First-principles data

When a gain peak (mostly the symmetric C-H stretch of CH3 bonded to Ga) in the infrared difference spectrum (after less before, reacting groups only, field normal to the surface, 20 cm-1 line width) of the step GaMe3 → GaMe2* + Me* on clean (111) surface of iridium (1.0 nm² surface cell) is calculated with r2SCAN+rVV10 (remark: such values missed their lab check in r2SCAN+rVV10; the product may have lower forms), the harmonic wavenumber is 3005 cm-1.
When the (Li_Al + Si_Al) complex in AlN (charge 0, C1 symmetry, local vibrational mode: the highest of 2, mainly a stretch of N-Si) is calculated with RPBE at r2SCAN's lattice (remark: may lie within the host's longitudinal optical band), the harmonic wavenumber is 909 cm-1.
When the band of the scissor of AsH2 bonded to Ge (one mode per cell) at the reacting site after the step AsH3(g) → AsH2* + H* (at two bonded surface atoms (bare Ge and bare Ge)) on Si(110) with adsorbed H covering the rest of the surface (1.3 nm² surface cell) is calculated with rev-vdW-DF2 (remark: the product may have lower forms), the harmonic wavenumber is 948 cm-1.
When the band of the antisymmetric Ge-B stretch of BH2 bonded to two Ge (mixed with the motion of the slab's own bonds; one mode per cell) at the reacting site after the step B2H6(g) → BH3* + BH3(g) (at two bonded surface atoms (bare Ge and bare Ge)) on Ge(110) with adsorbed H covering the rest of the surface (1.4 nm² surface cell) is calculated with DFT (PBEsol) (remark: the product may have lower forms), the harmonic wavenumber is 308 cm-1.
When the band of the Si-N stretch of NH2 bonded to Si (mixed with the motion of the slab's own bonds; 4 modes per cell) at the reacting site before the step N-H* + HfCl4 → N-HfCl3* + HCl on NH2/NH-terminated amorphous Si3N4 (4.3 NH2/nm², 4.3 NH/nm²) (1.2 nm² surface cell) is calculated with DFT (PBEsol) (remark: such values missed their lab check in r2SCAN+rVV10; one small patch, and a learned potential made the glass), the intensity-weighted average harmonic wavenumber is 781 cm-1.
When N on C's site next to O on C's site in 4H-SiC (space group P63mc) (4H polytype, charge -1, C1 symmetry, local vibrational mode: the 2nd highest of 2, in a phonon gap) is calculated with HSE06 at r2SCAN's lattice (remark: its lab check passed, but had no case like this), the harmonic wavenumber is 668 cm-1.
We ran rev-vdW-DF2 on the band of the Si-O stretch of OH bonded to Hf and Si (one mode per cell) at the reacting site after the step O-Hf(OMe)3* + H2O → O-Hf(OH)(OMe)2* + MeOH (earlier: Hf(OMe)4 monomer binds at O-H and loses OMe as MeOH) on α-cristobalite SiO2(101) with a single-silanol density of 4.9 nm⁻² (1.6 nm² surface cell) (remark: such values missed their lab check in r2SCAN+rVV10; the product may have lower forms) and found that its harmonic wavenumber is 823 cm-1.
We ran DFT (PBEsol) on the band of the bend of OH bonded to two Zn (the lower in wavenumber of 2 such; one mode per cell) at the reacting site before the step O-H* + Si(OEt)4 → O-Si(OEt)3* + EtOH on amorphous InGaZnO4 with 6.9 OH/nm² (1.2 nm² surface cell) (remark: such values missed their lab check in r2SCAN+rVV10; one small patch, and a learned potential made the glass; less sure, as it couples to atoms that were held) and found that its harmonic wavenumber is 543 cm-1.
When the band of the in-plane vibration of H bonded to three Mo (the lower in wavenumber of 2 such; one mode per cell) at the reacting site after the step NH3 → NH2* + H* (NH3 dissociates at a bond to H) on Mo(110) with O occupying threefold hollows at half-monolayer coverage, (2×1) (1.1 nm² surface cell) is calculated with r2SCAN+rVV10 (remark: such values missed their lab check in r2SCAN+rVV10; the product may have lower forms), the harmonic wavenumber is 706 cm-1 and the harmonic vibrational frequency upon H-to-D isotopic substitution is 501 cm-1.
We ran DFT (PBEsol) on the band of the Mo-O stretch of O bonded to Mo (one mode per cell) at the reacting site after the step MoO2Cl2 → MoO2Cl* + Cl* on bare GaN(10-10) (1.0 nm² surface cell) (remark: the product may have lower forms) and found that its harmonic wavenumber is 1019 cm-1.
When the band of the symmetric Mo-O stretch of O bonded to Hf and Mo (one mode per cell) at the reacting site before the step O-MoO2Cl* + H2O → O-MoO2(OH)* + HCl (earlier: MoO2Cl2 binds at O-H and loses Cl as HCl) on HfO2(-111) (monoclinic, hydroxylated, terminal OH 2.3/nm², bridging OH 2.3/nm²) (1.3 nm² surface cell) is calculated with r2SCAN+rVV10 (remark: such values missed their lab check in r2SCAN+rVV10), the harmonic wavenumber is 877 cm-1.
We ran HSE06 at r2SCAN's lattice on the (B_Mg + Sc_Mg) complex in MgO (charge +1, Cs symmetry, local vibrational mode: the 3rd highest of 3) (remark: its lab check passed, but had no case like this) and found that its harmonic wavenumber is 788 cm-1.
We ran DFT (PBEsol) on the band of the Si-Si stretch of SiH bonded to two Cl and Si (mixed with the symmetric Si-Cl stretch of Cl bonded to Si; motion of the slab's own bonds; one mode per cell) at the reacting site after the step SiH2Cl2(g) → SiHCl2* + H* (at the two atoms of one dimer (bare Si and bare Si)) on clean Si0.75Ge0.25(001)-2×1 (2.4 nm² surface cell) (remark: the product may have lower forms) and found that its harmonic wavenumber is 436 cm-1.
When the (Be_Ga + F_O) complex in monoclinic Ga2O3 (charge +1, at a 4-fold site of Ga and a 3-fold site of O, C1 symmetry, local vibrational mode: the only one, mainly a stretch of O-Be) is calculated with r2SCAN meta-GGA (remark: its lab check passed, but had no case like this; a nearby empty level may soften the modes too much; may lie within the host's longitudinal optical band), the harmonic wavenumber is 836 cm-1 and the harmonic wavenumber after ¹⁶O → ¹⁸O isotopic substitution of one oxygen atom 1.58 Å from the defect's beryllium is 827 cm-1.
We ran rev-vdW-DF2 on the band of the rock of CH3 bonded to Al (mixed with the antisymmetric Al-O stretch of O bonded to three Al; bend of OH bonded to two Al; the highest in wavenumber of 3 such; one mode per cell) at the reacting site after the step O-SiMe3* + Al2Me6 → O-Al2Me5* + SiMe4 (earlier: SiMe3(NMe2) binds at O-H and loses NMe2 as HNMe2) on hydroxyl-terminated α-Al2O3(0001) (15.3 μ-OH/nm²) (1.4 nm² surface cell) (remark: such values missed their lab check in r2SCAN+rVV10; the product may have lower forms) and found that its harmonic wavenumber is 788 cm-1.
We ran HSE06 at r2SCAN's lattice on the (v_Cd + H_i) complex in CdTe (charge -1, C3v symmetry, local vibrational mode: the 2nd highest of 2, a bend or wag of H across its bond to Te, 2-fold degenerate) and found that its harmonic vibrational frequency (64-site supercell, single k-point) is 399 cm-1.